Calculated properties

Formula & Symmetry & System & Functional & Remark & Result \\
\hline
fcc Cu & - & (001)-plane biaxial strain: -1% & PBEsol & doubtful: the differences between the cells may be largely numerical noise or rounding & N(E) within ~0.2 eV of EF 0.298 states/eV per atom \\
ScVCd & I4mm & - & PBEsol & - & lattice parameter a 2.836 Å; c-axis length 13.42 Å; calculated density 6.410 g/cm^3; mean NN distance 2.836 Å \\
ordered Cd0.6Zn0.4S & R3m & -2% strain applied along the [11-20] axis & PET-OMat-S (machine-learned potential) & - & atomic volume 23.5 Å³/atom \\
PdCs2F6 & Fm-3m & keeping the Rb2PdF6 lattice & r2SCAN & without LO-TO splitting & ω_max(Γ) 597 1/cm \\